Computed values

β-phase Si₃N₄(10-10) at coverages of 4.5 NH₂ nm⁻² and 4.5 NH nm⁻², reaction NH2* + aniline → NHPh* + NH3 (surface group's replacement), calculated in a cell of 1.32 square nanometers by HSE06-D3(BJ)//r2SCAN+rVV10 (remark: not checked against measurements) → barrier height ΔE‡ referenced to the adsorbed reactant state 1.80 eV, energy of the activated complex with the isolated reactants taken as zero 0.83 eV, reverse activation barrier Ea,r with respect to the adsorbed products 1.35 eV, overall barrier height including desorption, max(Ej − Ei) over all states i and later states j 1.80 eV
hydroxylated (101) face of α-cristobalite (SiO₂) bearing 4.9 Q³ silanols per nm², etch step (*O)3Si(CF3) + H2O(g) → (*O)3Si(OH) + CHF3(g) (H2O replacing CF3), computational cell spanning 1.63 nm² in the surface plane by RPBE//r2SCAN+rVV10 (remark: r2SCAN+rVV10 missed its lab check on barriers; a higher saddle may lie on the way) → ΔE‡ relative to the adsorbed reactants 1.81 eV, transition-state energy minus the sum of the isolated reactant energies 1.55 eV, reverse activation barrier with respect to the adsorbed final state 3.03 eV
Si(001)-(2×1) with all other surface sites capped by Br, reaction AsH3(g) → AsH2* + H* (dissociative adsorption) at the two atoms of one dimer (bare Si and bare Si), cell cross-section 2.36 nm² parallel to the surface by HSE06-D3(BJ)//r2SCAN+rVV10 with a ωB97M-V cluster correction (remark: r2SCAN+rVV10 missed its lab check on barriers) → forward reaction barrier from the adsorbed state 0.80 eV, ΔE‡ measured from the infinitely separated reactants -0.47 eV, reverse barrier 2.25 eV
otherwise adsorbate-free Si(001)-(2×1), reaction Cl* + H* → HCl(g) (recombinative desorption) at facing atoms of two dimer rows (Ge-Cl and Ge-H), cell cross-section 2.36 nm² parallel to the surface by rev-vdW-DF2//r2SCAN+rVV10 (remark: r2SCAN+rVV10 missed its lab check on barriers; a state with two lone dangling bonds may have a lower, spin-polarized form) → activation energy Ea 1.02 eV, Eb,rev referenced to the adsorbed products 0.10 eV, energetic span δE, max(Ej − Ei) with state j after state i, desorption included 1.30 eV